Computed values

With HSE06 on r²SCAN geometries, we obtain for an O atom (bonded to 1 In, 1 Ga and 1 Zn at 1.83 to 2.07 Å) in amorphous InGaZnO4 of low density (5.24 g/cm³) (defect-free, quenched sample 7) (remark: such values missed their lab check; a learned potential made the glass) a quadrupole coupling C_Q of ¹⁷O of 6.00 MHz.
Calculations on an O atom (bonded to 4 In; to 3 In and 1 Ga without the defect; 3.74 Å from the defect) at an O vacancy holding one H (charge -1; as H on metal; the missing O was bonded to 1 In, 1 Ga and 2 Zn; nearest metals Zn at 2.0 Å, In at 2.1 Å, Zn at 2.3 Å, Ga at 2.4 Å and Zn at 2.9 Å) in amorphous In-Ga-Zn oxide (In:Ga:Zn = 5:1:6) with r2SCAN (remark: such values missed their lab check; a learned potential made the glass; it may ionize in a larger cell; metals trap two of the electrons, and in HSE06 such forms are almost never as stable as charge +1) yield a quadrupole coupling C_Q of ¹⁷O of -2.09 MHz and a field-gradient asymmetry η of 0.78.
With LAK on r²SCAN geometries, we obtain for an O atom (bonded to 2 In and 1 Zn; 2.99 Å from the defect) at an O vacancy holding one H (charge -1; as H on metal; the missing O was bonded to 2 In and 2 Zn; nearest metals Ga at 1.6 Å, In at 1.6 Å, Zn at 2.1 Å, Ga at 3.2 Å and Zn at 3.4 Å) in amorphous In-Ga-Zn-O (In:Ga:Zn = 3:1:1) (remark: such values missed their lab check; a learned potential made the glass; it may ionize in a larger cell; metals trap two of the electrons, and in HSE06 such forms are almost never as stable as charge +1; the sign means little, as η is near 1) a quadrupole coupling C_Q of ¹⁷O of -3.09 MHz.
Calculations on an O atom (bonded to 4 In at 2.00 to 2.62 Å) in amorphous In-Ga-Zn oxide (In:Ga:Zn = 2:2:1) (defect-free, quenched sample 4) with LAK on r²SCAN geometries (remark: such values missed their lab check; a learned potential made the glass) yield a quadrupole coupling C_Q of ¹⁷O of 4.04 MHz.
With r²SCAN with semicore states, we obtain for an O atom (bonded to 4 In at 2.11 to 2.28 Å) in amorphous In-Ga-Zn-O (In:Ga:Zn = 3:1:2) (non-defective cell, melt-quench realization 5) (remark: such values missed their lab check; a learned potential made the glass) a quadrupole coupling C_Q of ¹⁷O of -0.61 MHz.
With HSE06 on r²SCAN geometries, we obtain for an O atom (bonded to 3 Ga and 1 Zn; 2.92 Å from the defect) at an O vacancy holding one H (charge +1; as H on metal; the missing O was bonded to 3 Ga; nearest metals Ga at 1.8 Å, Ga at 2.2 Å, Ga at 2.4 Å, Ga at 3.3 Å and Ga at 3.5 Å) in gallium zinc oxide (amorphous, 5 Ga per 1 Zn) (remark: such values missed their lab check; a learned potential made the glass) a quadrupole coupling C_Q of ¹⁷O of 2.72 MHz.
Calculations on an O atom (bonded to 2 In and 2 Zn at 1.97 to 2.17 Å) in amorphous In-Ga-Zn oxide (In:Ga:Zn = 4:2:3) (defect-free, quenched sample 2) with LAK on r²SCAN geometries (remark: such values missed their lab check; a learned potential made the glass; the sign means little, as η is near 1) yield a quadrupole coupling C_Q of ¹⁷O of 1.95 MHz.
With LAK on r²SCAN geometries, we obtain for an O atom (neighbours Ga at 1.83 Å (which has 4 O), Ga at 1.86 Å (4 O), Ga at 1.96 Å (6 O); 3.93 Å from the defect) at an O vacancy holding one H (charge -1; as H on metal; the missing O was bonded to 4 Ga; nearest metals Ga at 1.2 Å, Ga at 1.5 Å, Ga at 3.2 Å, Ga at 3.4 Å and Ga at 3.4 Å) in a-Ga2O3 (remark: such values missed their lab check; a learned potential made the glass; metals trap two of the electrons, and in HSE06 such forms are almost never as stable as charge +1) a quadrupole coupling C_Q of ¹⁷O of 3.53 MHz and a field-gradient asymmetry η of 0.62.
Calculations on an O atom (bonded to 1 In and 2 Ga at 1.91 to 2.05 Å) in amorphous In-Ga-Zn-O (In:Ga:Zn = 1:2:1) (non-defective cell, melt-quench realization 1) with LAK on r²SCAN geometries (remark: such values missed their lab check; a learned potential made the glass) yield a quadrupole coupling C_Q of ¹⁷O of 5.44 MHz.
With HSE06 on r²SCAN geometries, we obtain for an O atom (bonded to 3 In and 1 Zn; 3.86 Å from the defect) at interstitial H (charge +1; as a hydroxyl; nearest metals Zn at 2.5 Å, In at 2.6 Å, In at 2.6 Å, Zn at 2.6 Å and Zn at 2.9 Å) in indium zinc oxide (amorphous, 1 In per 1 Zn) (remark: such values missed their lab check; a learned potential made the glass; includes a lasting rearrangement of the glass) a quadrupole coupling C_Q of ¹⁷O of 2.29 MHz.
Calculations on an O atom (bonded to 3 In at 2.10 to 2.16 Å) in indium gallium oxide (amorphous, 3 In per 1 Ga) (non-defective cell, melt-quench realization 1) with LAK on r²SCAN geometries (remark: such values missed their lab check; a learned potential made the glass) yield a quadrupole coupling C_Q of ¹⁷O of 4.88 MHz.
Calculations on an O atom (bonded to 1 In, 1 Ga and 1 Zn at 1.85 to 2.19 Å) in amorphous In-Ga-Zn-O (In:Ga:Zn = 2:1:1) (non-defective cell, melt-quench realization 3) with r2SCAN (remark: such values missed their lab check; a learned potential made the glass) yield a quadrupole coupling C_Q of ¹⁷O of 3.47 MHz and a field-gradient asymmetry η of 0.47.